Calculated properties

Compound	System	Method	Remark	Result
m-hafnium oxide	Y_{Hf}–Li_{i} center, charge +1, spin 1/2, about C1 symmetry, nucleus: O with 2 Hf at 2.10 to 2.23 Å and 1 Y at 2.28 Å, with the most spin	r2SCAN on HSE06 geometries	a lower, rearranged state exists; in a test radical the isotropic part was over 25% off the all-electron value	Fermi contact hyperfine coupling a_iso of ¹⁷O -75.1 MHz; ¹⁷O anisotropic HFCC A_aniso (A∥ = A_iso + 2A_aniso) -97.1 MHz
tetragonal strontium titanate	Tc_{Ti}, charge 0, spin 3/2, about C1 symmetry, nucleus: O with 1 Ti at 1.96 Å, 1 Tc at 1.97 Å and 3 Sr at 2.73 to 2.78 Å, 1.97 Å from the atom with the most spin, mean of 2 alike	PBEsol on HSE06 geometries	some of the distortion may be the host's own	Fermi contact hyperfine coupling a_iso of ¹⁷O 0.70 MHz; ¹⁷O anisotropic HFCC A_aniso (A∥ = A_iso + 2A_aniso) 2.65 MHz; ¹⁷O quadrupole coupling constant -2.35 MHz; Voronoi atomic spin population ρ 0.115 electrons